{"compound": "PdAs2O6", "space_group": "P-31m", "system": "(10-10) in-plane biaxial strain of +1%, no out-of-plane cell relaxation", "method": "r2SCAN", "density of states N(E) averaged over approximately EF ± 0.2 eV [states/eV per atom]": 0.450, "energy relative to the unstrained structure [meV atom⁻¹]": 1.939, "avg. in-plane stress (+ = tension) [GPa]": 3.422}
{"compound": "VZnCu2S4", "space_group": "I-42m", "system": "in the Cu2ZnSnS4 lattice", "method": "r2SCAN", "density of states N(E) averaged over approximately EF ± 0.2 eV [states/eV per atom]": 0.353, "DOS spin polarization near EF [%]": 96.57, "maximum spin magnetic moment on a single atom [Bohr magnetons]": 1.415}